compound  space group  method  harmonic average of the effective mass of holes over crystal directions [m₀]  polycrystalline shear modulus in the Voigt-Reuss-Hill approximation [GPa]  aggregate Young's modulus Y (VRH) [GPa]  elastic constant C11 [GPa]  elastic constant C12 [GPa]
Mg2Al2S2Se3  P-3m1  rVV10  0.531  21.98  56.01  97.74  33.30